- polar orthorhombic (Pca21) HfO₂ with La on 6.25% of the cation sites and Nb on 6.25% of the cation sites, (001) film at 0% biaxial strain, one quasi-random Hf28La2Nb2O64 cell, uniform polarization reversal with oxygen crossing the cation planes, through Pbcm: HSE06 on r2SCAN+rVV10 geometries (remark: not checked against measurements) switching barrier 178.4 meV per formula unit
- 3C-SiC (space group F-43m), Si on C's site, 3C polytype, charge +1, spin 1/2, about Cs symmetry, nucleus: Si with 4 Si at 2.16 to 2.24 Å, part of the defect and with the most spin: HSE06 hybrid DFT net spin on the atom (in its Voronoi cell) 0.254 electrons, net s spin on the atom (in its PAW sphere) 0.003 electrons, net p spin on the atom (in its PAW sphere) 0.132 electrons, net d spin on the atom (in its PAW sphere) 0.008 electrons
- α-cristobalite SiO2(101) with 4.9 single silanols per nm², reaction O-WCl5* + H2O → O-WCl4(OH)* + HCl (co-reactant's ligand exchange; following O-H* + WCl6 → O-WCl5* + HCl; the grafted W is bonded to one O of the surface), 1.63 nm² cell: HSE06-D3(BJ)//r2SCAN+rVV10 with a ωB97M-V cluster correction (remark: r2SCAN+rVV10 missed its lab check on barriers) activation barrier (from the adsorbed state) 1.27 eV, transition-state energy (relative to the separated reactants) 0.50 eV, reverse barrier (from the adsorbed products) 1.00 eV
- a-Al-Sn-Zn-O (Al:Sn:Zn = 1:2:4) containing an H_i defect, Fermi level at the conduction band minimum, against ½H2: DD-PBE0 (remark: a learned potential made the glass; not checked against measurements) standard deviation over sites of the formation energy (charge +1) 0.32 eV, standard deviation over sites of the formation energy (charge -1, counting only the hydride at -1) 0.40 eV
- hydroxylated (001) surface of monoclinic ZrO₂ with 7.5 bridging OH groups per nm², band of the O-H stretch of hydrogen-bonded OH bonded to two Zr (the lower in wavenumber of 2 such; one mode per cell) at the reacting site after the step O-H* + MoO2Cl2 → O-MoO2Cl* + HCl, 1.1 nm² cell: r2SCAN+rVV10 (remark: such values missed their lab check in r2SCAN+rVV10; the product may have lower forms; rough for a hydrogen-bonded group) anharmonic wavenumber (Morse estimate) 2916 cm-1
- single Mo adatom on the Si-terminated C11b MoSi₂(112) surface, top atoms shifted to the lowest form found in the cut's own cell: r2SCAN meta-GGA (remark: this method missed its lab check on pure metals' adatoms; a lower path may exist; may depend on the cell's size; uses lower magnetic states in which it wasn't relaxed; this form of the face wouldn't be stable in equilibrium) migration barrier (along [11-1]) 1.56 eV, migration barrier (across [11-1]) 1.66 eV, migration barrier counted from the lowest metastable state on its path (across [11-1]) 0.83 eV
- single F adatom on a free-standing 2H WSe₂ monolayer with 2% in-plane biaxial compression: HSE06 hybrid DFT (remark: a charge is only barely stable) most stable charge with Fermi level in mid gap -1 e, highest stable charge 1 e, lowest stable charge -1 e
- iridium (space group Fm3̄m), C-vacancy pair (Cᵢ–V_Ir): r2SCAN + defect scattering theory residual resistivity in the dilute limit 5.36 μΩ cm per at.%
- c-boron arsenide, interstitial Pd (Pdᵢ), with the pure elements as reservoirs: r2SCAN with HSE06 band edges (remark: a lower state may be missing; not checked against measurements) formation energy with Fermi level in mid gap 4.51 eV, most stable charge with Fermi level in mid gap 0.00 e
- a shorted capacitor of polar (Pca21) Hf0.5Zr0.5O2 (001) between O-ended IrO2(100) electrodes, 8 cation planes thick, ordered alloy, rutile IrO2 strained to fit the film, abrupt single-domain model, polarization counted from cubic fluorite, with 1/2 O removed and 1/2 F added for each outermost cation at its top interface, at the bottom electrode: RPBE on r2SCAN+rVV10 geometries (remark: the same calculation in r2SCAN+rVV10 missed its lab check; an electrode reconstructed; includes any change in the interface's bonding) change in the electron barrier on polarization switching (pointing away from the electrode minus toward it) 1.93 eV
- zircon-type hafnium silicate, substitutional Ru impurity at the Si site (Ru_Si): G₀W₀@r2SCAN + r2SCAN relaxation energies (remark: less sure for a partly filled d or f shell; an unsure finite-size correction; the host's gap may be too narrow; not converged with the cell's size; not checked against measurements) transition level above valence band (-3/-4) 6.65 eV
- amorphous Nb2O5, reaction Nb-O + HBr → Nb-Br + H-O of one molecule with one Nb-O bond, at one 1.94 Å bond picked as typical, with the attacked Nb bonded to 7 O, and the leaving O to 2 Nb at an angle of 166° to the bond, with the molecule beside it, before it reacts: r2SCAN+rVV10 (remark: a learned potential made the glass) distance from the attacked Nb to the leaving O 2.00 Å, distance from the attacked Nb to the molecule's Br 2.87 Å, distance from the molecule's Br to the transferred H 1.45 Å, distance from the leaving O to the transferred H 3.38 Å
- amorphous TiSi2O6, reaction Ti-O + NH3 → Ti-NH2 + H-O of one molecule with one Ti-O bond, at one 2.18 Å bond picked for a low product, with the attacked Ti bonded to 6 O, and the leaving O to 3 Ti at angles of 92° and 98° to the bond: r2SCAN on r2SCAN+rVV10 geometries (remark: barely checked against measurements; a learned potential made the glass; other bonds change too; probably about 0.2 eV too low, to judge by coupled cluster on molecules; the search is unsure in glasses with a metal; includes the molecule's move from another atom, where it may react more easily) activation barrier (from the molecule's lowest state beside the bond) 1.15 eV
- sixfold-coordinated site on the α-AlF₃ (011̄2) surface, reaction Al* + 3 F* + 3 Htfac(g) → Al vacancy + Al(tfac)3(g) + 3 HF(g) (tfac = trifluoroacetylacetonate) at a top Al atom (originally bonded to 6 F), 1.92 nm² cell: ωB97M-V//r2SCAN+rVV10 (remark: r2SCAN+rVV10 missed its lab check on which materials etch) overall reaction energy per atom removed 4.02 eV
- diffusion of the interstitial O in bulk RhAl: RPBE (remark: the same calculation in r2SCAN missed its lab check) migration barrier 0.38 eV
- La-doped monoclinic Hf₀.₅Zr₀.₅O₂ (P21/c) with La on 12.5% of cation sites and charge-compensating vacancies on 3.12% of O sites, clamped to the polar phase's (001) plane at +2% biaxial strain, in its own lowest orientation, one quasi-random Hf14Zr14La4O62 cell: r2SCAN+rVV10 (remark: not checked against measurements; the polar phase is strongly distorted) energy relative to the polar Pca21 film -24.9 meV per formula unit